Simulation summary

r²SCAN+D3(BJ) run on Sn2PtS3Se3 (P3m1), Ga incorporated on the Sn sublattice (Ga_Sn) (site 1 of 2), 12.5% Ga finished: unit-cell parameter a = 3.703 angstrom, lattice parameter c = 16.84 angstrom, mean dopant-site bond length (CN = 6) = 2.548 angstrom, atomic volume change ΔΩ/Ω0 = -3.443 %
r²SCAN run on In2Ga3Al3P8 (Pm) finished: unit-cell parameter a = 6.834 angstrom, unit-cell parameter b = 3.938 angstrom, lattice parameter c = 13.07 angstrom
PBEsol run on Ir3Rh5Co8 (P3m1) finished: unit-cell parameter a = 2.623 angstrom, lattice parameter c = 33.14 angstrom
r²SCAN run on Pt7Cu5 (P4mm), Ni substituting for Pt (site 4 of 7), 14.3% Ni finished: unit-cell parameter a = 2.750 angstrom, lattice parameter c = 21.22 angstrom, mean dopant-site bond length (CN = 12) = 2.600 angstrom, atomic volume change ΔΩ/Ω0 = -2.729 %